Simulation summary

| formula | symmetry | theory | result |
|---|---|---|---|
| CoNiTi4 | F-43m | r2SCAN | intraband plasma frequency 1.22 eV; r.m.s. Fermi speed 1.03 ×10⁵ m/s; figure of merit ρ0λ 38.4 ×10⁻¹⁶ Ω m²; charge-current spin polarization Pj -29 % |
| Ru3Zr5 | P4/mmm | r2SCAN | intraband plasma frequency 3.81 eV; r.m.s. Fermi speed 4.01 ×10⁵ m/s; figure of merit ρ0λ 14.5 ×10⁻¹⁶ Ω m²; minimum unscreened plasma frequency 1.95 eV; ħω_p (max) 4.46 eV; best-axis ρλ 10.7 ×10⁻¹⁶ Ω m² |